SiH3Cl adsorbed on Si-terminated NbSi2(10-12) precovered with 6.5 Br per nm², 1.53 nm² cell by RPBE//rev-vdW-DF2 (remark: a rough estimate, and no saddle; the path's top lies elsewhere) => energy barrier for the molecule to penetrate the adlayer, relative to the gas phase 1.57 eV